Al1 N1, Si_N, charge state +1, 2 unpaired electrons
functional: DFT (r2SCAN)
minimum principal value of the onsite force-constant tensor Φii of the silicon atom: 12.1 eV/Å²
intermediate principal value of the onsite force-constant tensor Φii of the silicon atom: 12.9 eV/Å²
Si self-force constant along the stiffest principal axis: 17.6 eV/Å²